First-principles data

| Compound | Symmetry | System | Theory | Remark | Result |
|---|---|---|---|---|---|
| trigonal Mg2CdZnO4 | #156 | +3.6% isotropic strain within the (11-20) plane | GW (G0W0@PBE) | - | computed band gap 1.49 eV |
| trigonal Hf2ZrS5Te | #156 | +1.6% isotropic strain within the (0001) plane | LDA | doubtful | density of states within about 0.2 eV of the Fermi level 0.141 states/eV per atom |
| cubic W6GaAl | #200 | - | MACE-MPA-0 (machine-learned potential) | - | lowest optical phonon at the zone centre (negative if imaginary) 101.2 cm⁻¹ |
| monoclinic GeSi5N8 | #6 | +4.5% [010]/[001] shear strain | PET-OMat-S+D3(BJ) (machine-learned potential) | - | energy relative to the unstrained cell 6.094 meV/atom; shear stress 4.099 GPa |